Computed values

## amorphous HfO2 surface at a coverage of 6.7 F atoms per nm², B atom (bonded to 3 F, and to O of the surface) of intact adsorbed BF3, adsorbate coverage of 0.84 per nm²
r²SCAN on r²SCAN+rVV10 geometries results
remark: one small patch, and a learned potential made the glass; the surface is metastable, as it has a lower form
net Bader charge of the boron atom in the ground state: 2.45 e
q_Bader(B) with the core hole (hole charge included): 2.29 e
adsorbate's uptake of Bader electrons in response to core ionisation (overstates the charge transfer): 0.48

## hydroxyl-terminated wurtzite ZnO(0001) with bridging OH at a surface density of 5.6 nm⁻², B atom (bonded to 3 Cl, and to O of the surface) of intact adsorbed BCl3, adsorbate coverage of 0.92 per nm²
r²SCAN on r²SCAN+rVV10 geometries results
remark: the slab has an unscreened polarization field; at best metastable, as a reacted form is lower; a bond of the surface opens
net Bader charge of the boron atom in the ground state: 2.11 e
q_Bader(B) with the core hole (hole charge included): 1.14 e
adsorbate's uptake of Bader electrons in response to core ionisation (overstates the charge transfer): 0.53